Computed values

crystal & space group & method & result \\
\hline
Cu$_{2}$AuZn$_{2}$ & C2/m, no. 12 & DFT-r2SCAN & electronic density of states at the Fermi level N(E$_{F}$) 0.23 per eV per atom \\
CuCo$_{2}$FeCr$_{8}$S$_{16}$ & R3m, no. 160 & DFT-r2SCAN & magnetic moment per atom 0.46 Bohr magnetons per atom \\